Simulation summary

Crystal  Case  Method  Remark  Shift of the vacuum level by the adsorbate (relative to the adsorbate-free surface) [eV]
hydroxylated (-111) surface of monoclinic HfO2 with 2.3 terminal and 2.3 bridging OH groups per nm²  adsorbed product of the step O-H* + Ru(EtCp)(dmpd) → O-Ru(EtCp)* + Hdmpd (dmpd = 2,4-dimethylpentadienyl), θ = 0.76 nm⁻²  r²SCAN on r²SCAN+rVV10 geometries  the product may have lower forms  -0.51
dehydrated a-SiO2 (strained, exposed Si sites, 1.4 free OH nm⁻²)  reacted SiCl4 (split into Cl3Si (on O) and Cl (on Si)), θ = 0.69 nm⁻²  r²SCAN on r²SCAN+rVV10 geometries  one small patch, and a learned potential made the glass; the surface is metastable, as it has a lower form; other products may be lower  0.06
hydroxylated alpha-phase Al2O3 (0001) with 15.3 × 10¹⁴ bridging OH groups per cm²  adsorbed product of the step O-MoCl4* + H2O → O-MoCl3(OH)* + HCl (earlier: MoCl5 binds at O-H and loses Cl as HCl), θ = 0.73 nm⁻²  r²SCAN on r²SCAN+rVV10 geometries  the product may have lower forms  1.42
H-covered Si(100)-p(2×1) with all dimers doubly occupied (one H per dimer Si)  adsorbed product of the step Si-H* + Mo(NtBu)2(NMe2)2 → Si-Mo(NtBu)2(NMe2)* + HNMe2, θ = 0.85 nm⁻²  r²SCAN on r²SCAN+rVV10 geometries  the product may have lower forms  -0.89
amorphous InGaZnO4 surface with OH at an areal density of 6.9 nm⁻²  intact adsorbed AlCl3, θ = 0.86 nm⁻²  r²SCAN on r²SCAN+rVV10 geometries  one small patch, and a learned potential made the glass; the surface is metastable, as it has a lower form; a bond of the surface opens  0.88
β-Si3N4(0001) surface with 6.0 NH2 and 6.0 NH groups per nm²  reacted W(CO)6 (turned into C6H2NO6W (with NH2 from the slab, on Si)), θ = 0.67 nm⁻²  r²SCAN on r²SCAN+rVV10 geometries  other products may be lower  1.32